First-principles data

compound  space group  measured  method  result
Al1 Co2 Pr2  Immm  -  r2SCAN meta-GGA  density ρ 6.75 g/cc; formation energy with respect to competing phases 99 meV/atom; density of states at the Fermi level 0.57 per eV per atom
Hf1 N6 Zr4  Cmcm  -  r2SCAN meta-GGA  density ρ 7.77 g/cc; formation energy with respect to competing phases 38 meV/atom; cohesion energy 7.10 eV atom⁻¹; density of states at the Fermi level 0.24 per eV per atom
Mo7 Ru1 Se16  P1  -  r2SCAN+rVV10  density ρ 6.81 g/cc; formation energy with respect to competing phases 74 meV/atom; cohesion energy 4.48 eV atom⁻¹
Bi3 S6 Sb1  P21/m  -  r2SCAN+rVV10  density ρ 6.02 g/cc; formation energy with respect to competing phases 32 meV/atom; cohesion energy 3.28 eV atom⁻¹
Sc2CoCuSn2  Pmc21  -  r2SCAN meta-GGA  density ρ 6.62 g/cc; formation energy with respect to competing phases 67 meV/atom; cohesion energy 4.34 eV atom⁻¹; density of states at the Fermi level 0.27 per eV per atom
Cd1 F48 Mn23  P1  -  r2SCAN+U  density ρ 4.06 g/cc
Zr3SiN2  P63/mmc  -  r2SCAN meta-GGA  density ρ 6.39 g/cc; formation energy with respect to competing phases 157 meV/atom; cohesion energy 6.68 eV atom⁻¹; density of states at the Fermi level 0.30 per eV per atom
rocksalt ThC  -  density 10.67 g/cm³ (NaCl type, x-ray), cohesive energy 1435 kJ/mol (heats of formation)  r2SCAN meta-GGA  density ρ 10.51 g/cc; formation energy with respect to competing phases -2 meV/atom; cohesion energy 7.19 eV atom⁻¹; density of states at the Fermi level 0.40 per eV per atom